compound, space group, functional, remark, reciprocal of the direction-averaged inverse hole effective mass [m_e]
silicon dioxide, "C2/c, #15", PBE+D3(BJ), doubtful, 2.580